Computed values

crystal & space group & method & result \\
\hline
hexagonal Y-Rh-Ga-Sn compound Y₃RhGa₃Sn₂ & P-62m & PET-MAD-S 1.6 (machine-learned potential) & elastic constant C44 57.44 GPa; Poisson's ratio (Hill average) 0.238; longitudinal speed of sound in a polycrystal 4.310 km/s; transverse speed of sound in a polycrystal 2.527 km/s; elastic Debye temperature 299.0 K \\
tetragonal ordered Hf₀.₂Ti₀.₈C & I4/mmm & PET-MAD-S 1.6 (machine-learned potential) & elastic constant C44 162.4 GPa; Poisson's ratio (Hill average) 0.199; longitudinal speed of sound in a polycrystal 8.372 km/s; transverse speed of sound in a polycrystal 5.130 km/s; elastic Debye temperature 764.4 K \\
hexagonal Cr₅Ge₃C & P6₃/mcm & MACE-MPA-0 (machine-learned potential) & elastic constant C44 96.11 GPa; Poisson's ratio (Hill average) 0.260 \\
tetragonal Hf-Ta-Mn compound HfTaMn₂ & P4/mmm & MACE-MPA-0 (machine-learned potential) & elastic constant C44 88.65 GPa; Poisson's ratio (Hill average) 0.284; longitudinal speed of sound in a polycrystal 5.133 km/s; transverse speed of sound in a polycrystal 2.818 km/s; elastic Debye temperature 379.3 K \\